Relaxed structures from a DFT study of the reaction NH* → N* + H* (decomposition of an adsorbed fragment; the group's H moves to a surface Ge atom that is two bonds from its site) bridging the two atoms of one dimer (Si and Si) on otherwise clean Si0.5Ge0.5(001)-2×1, strained to the lattice of Si (−2.0%)

They can include metastable forms and reference structures, such as a clean host or a free molecule. Learned potentials proposed many of the starting structures, and made any amorphous part.

A slab (Ge55H33NSi57), relaxed in r2SCAN+rVV10 with the first 64 atoms held:
146
Lattice="15.3748 0 0 0 15.3748 0 0 0 25" pbc="T T F"
H 1.922 0.803 6.033
H 5.766 0.766 6
H 9.609 0.803 6.033
H 13.453 0.766 6
H 1.922 3.04 6.033
H 9.609 3.04 6.033
H 5.766 3.078 6
H 13.453 3.078 6
H 1.922 4.647 6.033
H 5.766 4.647 6.033
H 9.609 4.61 6
H 13.453 4.61 6
H 1.922 6.884 6.033
H 5.766 6.884 6.033
H 9.609 6.921 6
H 13.453 6.921 6
H 1.922 8.453 6
H 5.766 8.453 6
H 9.609 8.453 6
H 13.453 8.491 6.033
H 13.453 10.728 6.033
H 1.922 10.765 6
H 5.766 10.765 6
H 9.609 10.765 6
H 1.922 12.335 6.033
H 5.766 12.335 6.033
H 9.609 12.297 6
H 13.453 12.335 6.033
H 1.922 14.571 6.033
H 5.766 14.571 6.033
H 9.609 14.609 6
H 13.453 14.571 6.033
Si 1.922 1.922 7.018
Ge 5.766 1.922 7.018
Si 9.609 1.922 7.018
Ge 13.453 1.922 7.018
Si 1.922 5.766 7.018
Si 5.766 5.766 7.018
Ge 9.609 5.766 7.018
Ge 13.453 5.766 7.018
Ge 1.922 9.609 7.018
Ge 5.766 9.609 7.018
Ge 9.609 9.609 7.018
Si 13.453 9.609 7.018
Si 1.922 13.453 7.018
Si 5.766 13.453 7.018
Ge 9.609 13.453 7.018
Si 13.453 13.453 7.018
Si 0 1.922 8.424
Ge 3.844 1.922 8.424
Si 7.687 1.922 8.424
Ge 11.531 1.922 8.424
Ge 0 5.766 8.424
Si 3.844 5.766 8.424
Ge 7.687 5.766 8.424
Ge 11.531 5.766 8.424
Ge 0 9.609 8.424
Si 3.844 9.609 8.424
Si 7.687 9.609 8.424
Si 11.531 9.609 8.424
Ge 0 13.453 8.424
Ge 3.844 13.453 8.424
Si 7.687 13.453 8.424
Si 11.531 13.453 8.424
Si 7.69 0.002 9.775
Si 15.343 0.028 9.807
Ge 7.626 3.817 9.837
Si 11.564 3.838 9.82
Ge 15.294 3.812 9.835
Si 3.849 3.869 9.785
Si 0.013 7.688 9.823
Ge 3.89 7.689 9.821
Ge 3.842 11.503 9.834
Si 7.669 11.531 9.783
Si 11.528 11.533 9.768
Si 15.341 11.535 9.817
Ge 3.871 0 9.867
Ge 7.719 7.712 9.863
Ge 11.559 7.716 9.863
Ge 11.577 15.343 9.864
Si 1.885 0.033 11.122
Ge 1.924 3.815 11.142
Si 1.93 7.722 11.126
Si 1.87 11.514 11.131
Si 9.602 11.523 11.085
Si 9.58 15.352 11.137
Ge 9.622 3.794 11.15
Si 9.645 7.707 11.247
Si 13.508 0 11.306
Si 13.399 3.81 11.291
Ge 5.684 3.852 11.318
Ge 13.521 7.711 11.32
Ge 5.782 11.526 11.301
Ge 13.423 11.555 11.257
Ge 5.833 15.372 11.309
Ge 5.8 7.704 11.36
Si 9.568 13.429 12.442
Si 1.921 1.888 12.509
Si 9.58 1.858 12.506
Ge 1.924 5.799 12.515
Si 1.908 9.619 12.472
Si 9.572 9.666 12.507
Ge 1.896 13.471 12.48
Ge 9.589 5.727 12.587
Si 13.429 1.916 12.688
Si 13.518 9.654 12.721
Si 13.478 13.471 12.716
Ge 5.707 1.92 12.8
Ge 13.527 5.72 12.756
Ge 5.785 5.761 12.835
Ge 5.774 9.638 12.847
Ge 5.773 13.449 12.81
Ge 11.439 1.837 14.028
Ge 0.04 2.043 14.025
Si 3.68 9.514 14.042
Si 0.111 9.713 14.011
Ge 11.505 9.661 14.013
Si 0.047 13.28 14.045
Ge 11.437 13.639 13.986
Si 3.673 1.784 14.07
Ge 7.764 2.006 14.125
Si 0.124 5.633 14.119
Si 7.83 9.772 14.093
Si 7.828 13.321 14.052
Si 3.722 13.62 14.079
Ge 7.782 5.643 14.236
Ge 11.549 5.753 14.183
Ge 3.757 5.945 14.176
Si 0.961 7.691 14.798
Ge 2.816 11.571 14.846
Si 8.702 15.334 14.811
Ge 2.815 3.845 14.912
Si 10.495 3.808 14.902
Ge 10.47 11.634 14.91
Ge 0.909 15.321 14.898
Si 10.683 7.74 15.088
Si 8.391 7.758 15.136
Si 0.516 11.495 15.534
Si 0.517 3.833 15.607
Si 3.156 7.8 15.601
Si 8.181 11.565 15.622
Ge 3.285 0.009 15.716
Ge 10.975 0.021 15.696
Ge 8.253 3.776 15.85
N 9.593 7.8 16.424
H 9.608 7.881 17.429

A slab (Ge55H33NSi57), relaxed in r2SCAN+rVV10 with the first 64 atoms held:
146
Lattice="15.3748 0 0 0 15.3748 0 0 0 25" pbc="T T F"
H 1.922 0.803 6.033
H 5.766 0.766 6
H 9.609 0.803 6.033
H 13.453 0.766 6
H 1.922 3.04 6.033
H 9.609 3.04 6.033
H 5.766 3.078 6
H 13.453 3.078 6
H 1.922 4.647 6.033
H 5.766 4.647 6.033
H 9.609 4.61 6
H 13.453 4.61 6
H 1.922 6.884 6.033
H 5.766 6.884 6.033
H 9.609 6.921 6
H 13.453 6.921 6
H 1.922 8.453 6
H 5.766 8.453 6
H 9.609 8.453 6
H 13.453 8.491 6.033
H 13.453 10.728 6.033
H 1.922 10.765 6
H 5.766 10.765 6
H 9.609 10.765 6
H 1.922 12.335 6.033
H 5.766 12.335 6.033
H 9.609 12.297 6
H 13.453 12.335 6.033
H 1.922 14.571 6.033
H 5.766 14.571 6.033
H 9.609 14.609 6
H 13.453 14.571 6.033
Si 1.922 1.922 7.018
Ge 5.766 1.922 7.018
Si 9.609 1.922 7.018
Ge 13.453 1.922 7.018
Si 1.922 5.766 7.018
Si 5.766 5.766 7.018
Ge 9.609 5.766 7.018
Ge 13.453 5.766 7.018
Ge 1.922 9.609 7.018
Ge 5.766 9.609 7.018
Ge 9.609 9.609 7.018
Si 13.453 9.609 7.018
Si 1.922 13.453 7.018
Si 5.766 13.453 7.018
Ge 9.609 13.453 7.018
Si 13.453 13.453 7.018
Si 0 1.922 8.424
Ge 3.844 1.922 8.424
Si 7.687 1.922 8.424
Ge 11.531 1.922 8.424
Ge 0 5.766 8.424
Si 3.844 5.766 8.424
Ge 7.687 5.766 8.424
Ge 11.531 5.766 8.424
Ge 0 9.609 8.424
Si 3.844 9.609 8.424
Si 7.687 9.609 8.424
Si 11.531 9.609 8.424
Ge 0 13.453 8.424
Ge 3.844 13.453 8.424
Si 7.687 13.453 8.424
Si 11.531 13.453 8.424
Si 7.669 0 9.791
Si 15.32 0.029 9.813
Ge 7.673 3.813 9.827
Si 11.604 3.843 9.825
Ge 15.333 3.814 9.841
Si 3.891 3.867 9.784
Ge 3.831 7.688 9.821
Si 15.339 7.686 9.828
Ge 3.876 11.505 9.831
Si 7.698 11.529 9.763
Si 11.56 11.533 9.774
Si 15.369 11.535 9.811
Ge 7.681 7.715 9.862
Ge 11.523 7.719 9.859
Ge 11.549 15.343 9.859
Ge 3.835 15.373 9.873
Si 1.85 0.027 11.147
Ge 1.979 3.813 11.143
Ge 9.664 3.803 11.149
Si 1.868 7.714 11.141
Si 1.907 11.512 11.117
Si 9.62 11.521 11.07
Si 9.598 7.724 11.239
Si 9.562 15.348 11.153
Si 13.468 0.008 11.299
Ge 5.746 3.834 11.304
Si 13.447 3.828 11.302
Ge 5.743 7.699 11.342
Ge 13.466 7.715 11.33
Ge 5.835 11.532 11.28
Ge 13.473 11.55 11.264
Ge 5.791 15.366 11.318
Si 9.597 13.406 12.442
Si 1.925 1.895 12.522
Si 9.607 1.87 12.506
Ge 1.917 5.786 12.536
Si 1.905 9.628 12.462
Si 9.645 9.68 12.506
Ge 1.909 13.446 12.495
Ge 9.665 5.749 12.567
Si 13.444 1.924 12.683
Si 13.489 9.656 12.74
Si 13.5 13.483 12.702
Ge 5.721 1.92 12.812
Ge 13.487 5.734 12.782
Ge 5.741 5.753 12.803
Ge 5.74 9.638 12.807
Ge 5.796 13.432 12.812
Ge 0.044 1.875 14.037
Si 0.103 9.554 13.994
Si 3.668 9.706 14.032
Si 7.801 9.689 14.045
Ge 11.471 13.321 13.975
Ge 7.799 1.771 14.102
Si 3.689 1.995 14.081
Ge 11.475 2.062 14.056
Si 0.092 5.918 14.121
Ge 11.49 9.764 14.055
Si 3.748 13.273 14.081
Si 7.854 13.547 14.056
Si 0.047 13.576 14.072
Ge 3.756 5.632 14.221
Ge 11.493 5.644 14.19
Ge 7.756 5.778 14.175
Si 0.954 3.9 14.848
Si 2.795 7.696 14.811
Si 0.949 11.571 14.778
Ge 10.547 15.362 14.848
Si 8.798 11.602 14.861
Ge 2.856 15.307 14.881
Ge 8.799 3.781 15.021
Si 10.872 7.734 15.108
Si 8.577 7.782 15.104
Si 0.57 7.774 15.518
Si 8.267 15.299 15.603
Ge 0.476 0.005 15.688
Si 11.103 3.801 15.71
Ge 3.219 11.486 15.664
Ge 11.075 11.576 15.737
Ge 3.211 3.738 15.754
N 9.708 7.804 16.416
H 9.703 7.886 17.422

A slab (Ge55H33NSi57), relaxed in r2SCAN+rVV10 with the first 64 atoms held:
146
Lattice="15.3748 0 0 0 15.3748 0 0 0 25" pbc="T T F"
H 1.922 0.803 6.033
H 5.766 0.766 6
H 9.609 0.803 6.033
H 13.453 0.766 6
H 1.922 3.04 6.033
H 9.609 3.04 6.033
H 5.766 3.078 6
H 13.453 3.078 6
H 1.922 4.647 6.033
H 5.766 4.647 6.033
H 9.609 4.61 6
H 13.453 4.61 6
H 1.922 6.884 6.033
H 5.766 6.884 6.033
H 9.609 6.921 6
H 13.453 6.921 6
H 1.922 8.453 6
H 5.766 8.453 6
H 9.609 8.453 6
H 13.453 8.491 6.033
H 13.453 10.728 6.033
H 1.922 10.765 6
H 5.766 10.765 6
H 9.609 10.765 6
H 1.922 12.335 6.033
H 5.766 12.335 6.033
H 9.609 12.297 6
H 13.453 12.335 6.033
H 1.922 14.571 6.033
H 5.766 14.571 6.033
H 9.609 14.609 6
H 13.453 14.571 6.033
Si 1.922 1.922 7.018
Ge 5.766 1.922 7.018
Si 9.609 1.922 7.018
Ge 13.453 1.922 7.018
Si 1.922 5.766 7.018
Si 5.766 5.766 7.018
Ge 9.609 5.766 7.018
Ge 13.453 5.766 7.018
Ge 1.922 9.609 7.018
Ge 5.766 9.609 7.018
Ge 9.609 9.609 7.018
Si 13.453 9.609 7.018
Si 1.922 13.453 7.018
Si 5.766 13.453 7.018
Ge 9.609 13.453 7.018
Si 13.453 13.453 7.018
Si 0 1.922 8.424
Ge 3.844 1.922 8.424
Si 7.687 1.922 8.424
Ge 11.531 1.922 8.424
Ge 0 5.766 8.424
Si 3.844 5.766 8.424
Ge 7.687 5.766 8.424
Ge 11.531 5.766 8.424
Ge 0 9.609 8.424
Si 3.844 9.609 8.424
Si 7.687 9.609 8.424
Si 11.531 9.609 8.424
Ge 0 13.453 8.424
Ge 3.844 13.453 8.424
Si 7.687 13.453 8.424
Si 11.531 13.453 8.424
Si 7.687 0.001 9.784
Si 15.335 0.029 9.812
Ge 7.65 3.814 9.836
Si 11.585 3.841 9.82
Ge 15.305 3.812 9.834
Si 3.86 3.868 9.79
Ge 3.866 7.69 9.81
Si 15.365 7.688 9.83
Ge 3.848 11.505 9.839
Si 7.677 11.53 9.774
Si 11.541 11.531 9.768
Si 15.352 11.533 9.811
Ge 3.863 0.001 9.863
Ge 7.708 7.716 9.854
Ge 11.55 7.718 9.869
Ge 11.566 15.341 9.868
Si 1.88 0.035 11.122
Ge 1.932 3.817 11.145
Si 1.913 7.724 11.123
Si 1.875 11.514 11.134
Si 9.606 11.52 11.072
Ge 9.648 3.802 11.15
Si 9.618 7.722 11.24
Si 9.573 15.346 11.156
Ge 5.819 0 11.308
Ge 5.711 3.839 11.317
Si 13.421 3.819 11.297
Ge 5.779 7.706 11.329
Ge 13.504 7.706 11.346
Ge 5.802 11.539 11.299
Ge 13.445 11.539 11.252
Si 13.494 15.372 11.312
Si 9.589 13.404 12.445
Si 1.928 1.888 12.512
Si 9.603 1.869 12.509
Ge 1.919 5.805 12.513
Si 1.906 9.617 12.473
Si 9.648 9.678 12.507
Ge 1.904 13.474 12.478
Ge 9.671 5.748 12.57
Si 13.439 1.915 12.689
Si 13.492 9.655 12.744
Si 13.491 13.46 12.703
Ge 5.715 1.919 12.816
Ge 13.498 5.713 12.788
Ge 5.752 5.771 12.802
Ge 5.742 9.633 12.816
Ge 5.783 13.452 12.817
Ge 0.048 2.049 14.029
Si 3.673 9.503 14.049
Si 0.104 9.713 14.006
Si 7.807 9.686 14.045
Si 0.053 13.282 14.039
Ge 11.464 13.31 13.977
Si 3.68 1.771 14.075
Ge 7.795 1.77 14.104
Ge 11.471 2.061 14.06
Si 0.118 5.64 14.116
Ge 11.492 9.765 14.057
Si 3.729 13.616 14.078
Si 7.844 13.553 14.058
Ge 11.5 5.636 14.192
Ge 7.763 5.783 14.177
Ge 3.746 5.944 14.174
Si 0.956 7.695 14.802
Ge 2.819 11.568 14.842
Ge 10.549 15.357 14.848
Ge 2.823 3.834 14.91
Si 8.785 11.606 14.864
Ge 0.908 15.323 14.899
Ge 8.79 3.78 15.027
Si 10.891 7.73 15.111
Si 8.596 7.782 15.105
Si 0.522 11.496 15.524
Si 0.528 3.842 15.604
Si 3.158 7.794 15.611
Si 8.27 15.3 15.605
Si 11.095 3.798 15.715
Ge 11.063 11.572 15.742
Ge 3.287 15.373 15.721
N 9.723 7.803 16.418
H 9.718 7.884 17.424

A slab (Ge55H33NSi57), relaxed in r2SCAN+rVV10 with the first 64 atoms held:
146
Lattice="15.3748 0 0 0 15.3748 0 0 0 25" pbc="T T F"
H 1.922 0.803 6.033
H 5.766 0.766 6
H 9.609 0.803 6.033
H 13.453 0.766 6
H 1.922 3.04 6.033
H 9.609 3.04 6.033
H 5.766 3.078 6
H 13.453 3.078 6
H 1.922 4.647 6.033
H 5.766 4.647 6.033
H 9.609 4.61 6
H 13.453 4.61 6
H 1.922 6.884 6.033
H 5.766 6.884 6.033
H 9.609 6.921 6
H 13.453 6.921 6
H 1.922 8.453 6
H 5.766 8.453 6
H 9.609 8.453 6
H 13.453 8.491 6.033
H 13.453 10.728 6.033
H 1.922 10.765 6
H 5.766 10.765 6
H 9.609 10.765 6
H 1.922 12.335 6.033
H 5.766 12.335 6.033
H 9.609 12.297 6
H 13.453 12.335 6.033
H 1.922 14.571 6.033
H 5.766 14.571 6.033
H 9.609 14.609 6
H 13.453 14.571 6.033
Si 1.922 1.922 7.018
Ge 5.766 1.922 7.018
Si 9.609 1.922 7.018
Ge 13.453 1.922 7.018
Si 1.922 5.766 7.018
Si 5.766 5.766 7.018
Ge 9.609 5.766 7.018
Ge 13.453 5.766 7.018
Ge 1.922 9.609 7.018
Ge 5.766 9.609 7.018
Ge 9.609 9.609 7.018
Si 13.453 9.609 7.018
Si 1.922 13.453 7.018
Si 5.766 13.453 7.018
Ge 9.609 13.453 7.018
Si 13.453 13.453 7.018
Si 0 1.922 8.424
Ge 3.844 1.922 8.424
Si 7.687 1.922 8.424
Ge 11.531 1.922 8.424
Ge 0 5.766 8.424
Si 3.844 5.766 8.424
Ge 7.687 5.766 8.424
Ge 11.531 5.766 8.424
Ge 0 9.609 8.424
Si 3.844 9.609 8.424
Si 7.687 9.609 8.424
Si 11.531 9.609 8.424
Ge 0 13.453 8.424
Ge 3.844 13.453 8.424
Si 7.687 13.453 8.424
Si 11.531 13.453 8.424
Si 7.673 0 9.782
Si 15.321 0.027 9.81
Ge 7.656 3.816 9.83
Si 11.588 3.839 9.824
Ge 15.328 3.814 9.842
Si 3.887 3.867 9.783
Ge 3.85 7.686 9.828
Si 15.353 7.689 9.823
Ge 3.861 11.504 9.825
Si 7.696 11.529 9.764
Si 11.553 11.534 9.777
Si 15.353 11.536 9.817
Ge 3.832 -0.001 9.874
Ge 7.697 7.711 9.872
Ge 11.532 7.72 9.857
Ge 11.557 15.344 9.857
Si 1.847 0.027 11.149
Ge 1.975 3.814 11.143
Si 1.88 7.715 11.137
Si 1.896 11.512 11.116
Si 9.614 11.524 11.078
Si 9.564 15.351 11.14
Ge 9.645 3.794 11.152
Ge 5.799 0.001 11.305
Si 13.477 0.003 11.299
Ge 5.73 3.845 11.313
Si 13.432 3.819 11.294
Si 9.623 7.715 11.254
Ge 13.48 7.731 11.315
Ge 5.821 11.517 11.263
Ge 13.456 11.564 11.281
Ge 5.762 7.684 11.361
Si 9.646 13.423 12.436
Si 1.923 1.896 12.523
Si 9.596 1.858 12.511
Ge 1.927 5.79 12.533
Si 1.904 9.627 12.46
Si 9.643 9.68 12.52
Ge 1.898 13.443 12.496
Ge 9.603 5.73 12.585
Si 13.438 1.923 12.677
Ge 13.518 5.74 12.743
Si 13.488 9.658 12.744
Si 13.462 13.494 12.731
Ge 5.725 1.915 12.806
Ge 5.781 5.746 12.842
Ge 5.744 9.64 12.808
Ge 5.756 13.429 12.769
Ge 11.461 1.831 14.03
Ge 0.037 1.873 14.033
Si 0.104 9.556 13.993
Si 3.668 9.702 14.028
Si 7.818 13.43 13.999
Ge 11.429 13.486 14.027
Si 3.692 1.995 14.077
Ge 7.783 2.007 14.134
Si 0.102 5.923 14.114
Si 7.798 9.663 14.063
Ge 11.492 9.796 14.068
Si 3.737 13.27 14.08
Si 0.032 13.58 14.072
Ge 3.767 5.63 14.219
Ge 7.794 5.625 14.23
Ge 11.555 5.775 14.181
Si 0.95 3.897 14.841
Si 2.8 7.69 14.812
Si 0.945 11.578 14.775
Si 8.797 15.365 14.817
Si 10.528 3.812 14.897
Si 8.864 11.558 14.863
Ge 2.858 15.31 14.88
Si 8.465 7.714 15.136
Si 10.764 7.795 15.091
Si 0.571 7.777 15.518
Ge 0.477 0.006 15.685
Ge 3.205 3.74 15.747
Ge 3.216 11.48 15.661
Ge 11.123 11.642 15.717
Ge 11.055 15.344 15.671
Ge 8.285 3.776 15.85
N 9.648 7.796 16.42
H 9.654 7.892 17.425

A slab (Ge55H33NSi57), relaxed in r2SCAN+rVV10 with the first 64 atoms held:
146
Lattice="15.3748 0 0 0 15.3748 0 0 0 25" pbc="T T F"
H 1.922 0.803 6.033
H 5.766 0.766 6
H 9.609 0.803 6.033
H 13.453 0.766 6
H 1.922 3.04 6.033
H 9.609 3.04 6.033
H 5.766 3.078 6
H 13.453 3.078 6
H 1.922 4.647 6.033
H 5.766 4.647 6.033
H 9.609 4.61 6
H 13.453 4.61 6
H 1.922 6.884 6.033
H 5.766 6.884 6.033
H 9.609 6.921 6
H 13.453 6.921 6
H 1.922 8.453 6
H 5.766 8.453 6
H 9.609 8.453 6
H 13.453 8.491 6.033
H 13.453 10.728 6.033
H 1.922 10.765 6
H 5.766 10.765 6
H 9.609 10.765 6
H 1.922 12.335 6.033
H 5.766 12.335 6.033
H 9.609 12.297 6
H 13.453 12.335 6.033
H 1.922 14.571 6.033
H 5.766 14.571 6.033
H 9.609 14.609 6
H 13.453 14.571 6.033
Si 1.922 1.922 7.018
Ge 5.766 1.922 7.018
Si 9.609 1.922 7.018
Ge 13.453 1.922 7.018
Si 1.922 5.766 7.018
Si 5.766 5.766 7.018
Ge 9.609 5.766 7.018
Ge 13.453 5.766 7.018
Ge 1.922 9.609 7.018
Ge 5.766 9.609 7.018
Ge 9.609 9.609 7.018
Si 13.453 9.609 7.018
Si 1.922 13.453 7.018
Si 5.766 13.453 7.018
Ge 9.609 13.453 7.018
Si 13.453 13.453 7.018
Si 0 1.922 8.424
Ge 3.844 1.922 8.424
Si 7.687 1.922 8.424
Ge 11.531 1.922 8.424
Ge 0 5.766 8.424
Si 3.844 5.766 8.424
Ge 7.687 5.766 8.424
Ge 11.531 5.766 8.424
Ge 0 9.609 8.424
Si 3.844 9.609 8.424
Si 7.687 9.609 8.424
Si 11.531 9.609 8.424
Ge 0 13.453 8.424
Ge 3.844 13.453 8.424
Si 7.687 13.453 8.424
Si 11.531 13.453 8.424
Si 7.673 0 9.783
Si 15.328 0.028 9.808
Ge 7.651 3.816 9.828
Si 11.583 3.84 9.824
Ge 15.324 3.815 9.844
Si 3.879 3.867 9.779
Ge 3.858 7.687 9.83
Si 15.36 7.687 9.819
Ge 3.867 11.503 9.827
Si 7.689 11.531 9.772
Si 11.546 11.535 9.775
Si 15.359 11.537 9.818
Ge 7.694 7.709 9.871
Ge 11.533 7.717 9.853
Ge 11.56 15.345 9.855
Ge 3.842 15.372 9.877
Si 1.853 0.028 11.147
Ge 1.971 3.815 11.144
Si 1.885 7.718 11.134
Si 1.901 11.513 11.119
Si 9.615 11.527 11.084
Si 9.569 15.353 11.137
Ge 9.639 3.798 11.151
Si 9.626 7.707 11.245
Si 13.481 0.012 11.292
Ge 5.72 3.845 11.304
Si 13.425 3.819 11.297
Ge 13.484 7.719 11.303
Ge 5.816 11.516 11.282
Ge 13.449 11.564 11.27
Ge 5.805 15.362 11.319
Ge 5.765 7.695 11.373
Si 9.573 13.431 12.444
Si 1.918 1.896 12.523
Si 9.584 1.86 12.502
Ge 1.923 5.794 12.53
Si 1.907 9.627 12.461
Si 9.568 9.669 12.502
Ge 1.9 13.447 12.497
Ge 9.586 5.73 12.59
Si 13.432 1.924 12.682
Ge 13.515 5.741 12.75
Si 13.515 9.651 12.718
Si 13.485 13.494 12.713
Ge 5.714 1.918 12.796
Ge 5.774 5.741 12.834
Ge 5.771 9.64 12.839
Ge 5.785 13.425 12.803
Ge 11.442 1.839 14.021
Ge 0.032 1.868 14.035
Si 0.11 9.546 13.998
Si 3.675 9.701 14.025
Ge 11.501 9.655 14.007
Ge 11.445 13.65 13.985
Si 3.687 1.995 14.077
Ge 7.769 2.007 14.119
Si 0.103 5.921 14.115
Si 7.826 9.771 14.089
Si 3.743 13.267 14.079
Si 7.833 13.31 14.054
Si 0.038 13.578 14.074
Ge 3.762 5.632 14.214
Ge 7.774 5.636 14.234
Ge 11.545 5.761 14.187
Si 0.948 3.892 14.841
Si 2.799 7.693 14.811
Si 0.941 11.572 14.777
Si 8.696 15.33 14.808
Si 10.501 3.81 14.899
Ge 10.486 11.637 14.904
Ge 2.861 15.306 14.88
Si 10.667 7.743 15.091
Si 8.376 7.755 15.135
Si 0.569 7.769 15.527
Si 8.2 11.558 15.622
Ge 0.477 0.004 15.688
Ge 10.97 0.027 15.694
Ge 3.201 3.742 15.744
Ge 3.21 11.478 15.658
Ge 8.26 3.772 15.847
N 9.577 7.808 16.425
H 9.59 7.832 17.434

A slab (Ge55H36NSi57, net moment 1 μB), relaxed in r2SCAN+rVV10 with the first 64 atoms held:
149
Lattice="15.3748 0 0 0 15.3748 0 0 0 25" pbc="T T F"
H 1.922 0.803 6.033
H 5.766 0.766 6
H 9.609 0.803 6.033
H 13.453 0.766 6
H 1.922 3.04 6.033
H 9.609 3.04 6.033
H 5.766 3.078 6
H 13.453 3.078 6
H 1.922 4.647 6.033
H 5.766 4.647 6.033
H 9.609 4.61 6
H 13.453 4.61 6
H 1.922 6.884 6.033
H 5.766 6.884 6.033
H 9.609 6.921 6
H 13.453 6.921 6
H 1.922 8.453 6
H 5.766 8.453 6
H 9.609 8.453 6
H 13.453 8.491 6.033
H 13.453 10.728 6.033
H 1.922 10.765 6
H 5.766 10.765 6
H 9.609 10.765 6
H 1.922 12.335 6.033
H 5.766 12.335 6.033
H 9.609 12.297 6
H 13.453 12.335 6.033
H 1.922 14.571 6.033
H 5.766 14.571 6.033
H 9.609 14.609 6
H 13.453 14.571 6.033
Si 1.922 1.922 7.018
Ge 5.766 1.922 7.018
Si 9.609 1.922 7.018
Ge 13.453 1.922 7.018
Si 1.922 5.766 7.018
Si 5.766 5.766 7.018
Ge 9.609 5.766 7.018
Ge 13.453 5.766 7.018
Ge 1.922 9.609 7.018
Ge 5.766 9.609 7.018
Ge 9.609 9.609 7.018
Si 13.453 9.609 7.018
Si 1.922 13.453 7.018
Si 5.766 13.453 7.018
Ge 9.609 13.453 7.018
Si 13.453 13.453 7.018
Si 0 1.922 8.424
Ge 3.844 1.922 8.424
Si 7.687 1.922 8.424
Ge 11.531 1.922 8.424
Ge 0 5.766 8.424
Si 3.844 5.766 8.424
Ge 7.687 5.766 8.424
Ge 11.531 5.766 8.424
Ge 0 9.609 8.424
Si 3.844 9.609 8.424
Si 7.687 9.609 8.424
Si 11.531 9.609 8.424
Ge 0 13.453 8.424
Ge 3.844 13.453 8.424
Si 7.687 13.453 8.424
Si 11.531 13.453 8.424
Si 7.678 0.003 9.79
Si 15.326 0.028 9.809
Ge 7.662 3.821 9.842
Si 11.574 3.847 9.842
Ge 15.324 3.813 9.841
Si 3.881 3.868 9.78
Ge 3.841 7.686 9.821
Ge 11.555 7.719 9.839
Si 15.359 7.687 9.814
Ge 3.866 11.503 9.826
Si 7.706 11.523 9.783
Si 11.546 11.528 9.788
Si 15.358 11.536 9.817
Ge 3.837 0 9.875
Ge 7.67 7.711 9.856
Ge 11.56 15.346 9.859
Si 1.851 0.026 11.148
Ge 1.971 3.813 11.142
Si 1.877 7.716 11.136
Si 1.9 11.512 11.117
Si 9.622 11.496 11.122
Si 9.573 15.353 11.15
Ge 9.635 3.818 11.205
Si 9.621 7.722 11.174
Si 13.483 0.005 11.295
Ge 5.726 3.837 11.306
Si 13.429 3.815 11.297
Ge 13.497 7.719 11.303
Ge 5.822 11.52 11.271
Ge 13.456 11.562 11.276
Ge 5.8 15.37 11.311
Ge 5.74 7.687 11.353
Si 9.618 13.422 12.447
Si 1.921 1.895 12.522
Si 9.594 1.858 12.548
Ge 1.92 5.79 12.53
Si 1.903 9.627 12.462
Si 9.611 9.597 12.527
Ge 1.9 13.445 12.497
Ge 9.602 5.828 12.588
Si 13.435 1.918 12.683
Ge 13.516 5.736 12.741
Si 13.498 9.648 12.721
Si 13.473 13.495 12.722
Ge 5.722 1.916 12.813
Ge 5.774 5.746 12.831
Ge 5.75 9.631 12.812
Ge 5.77 13.432 12.789
Ge 0.037 1.869 14.034
Si 0.101 9.552 13.99
Si 7.81 9.613 14.033
Ge 11.492 9.584 14.006
Si 3.673 9.703 14.023
Si 7.837 13.392 14
Ge 11.434 13.554 13.996
Ge 11.47 1.826 14.06
Si 3.687 1.995 14.079
Ge 11.524 5.828 14.127
Si 0.096 5.919 14.112
Si 3.74 13.269 14.079
Si 0.036 13.578 14.071
Ge 7.769 2.016 14.156
Ge 3.763 5.628 14.21
Ge 7.795 5.703 14.191
Si 0.948 3.895 14.842
Si 2.797 7.692 14.799
Si 0.94 11.572 14.776
Si 8.748 15.361 14.842
Si 10.549 3.832 14.878
Ge 2.858 15.307 14.883
Si 8.443 11.515 15.266
Ge 10.879 11.561 15.268
Si 0.571 7.773 15.512
Si 8.077 7.757 15.491
Si 11.159 7.756 15.521
Ge 0.477 0.003 15.687
Ge 3.204 3.744 15.748
Ge 3.213 11.477 15.659
Ge 11.023 15.348 15.692
Ge 8.3 3.841 15.8
N 9.613 7.722 16.123
H 6.991 7.78 16.516
H 12.236 7.766 16.551
H 7.866 11.555 16.64
H 11.438 11.577 16.698
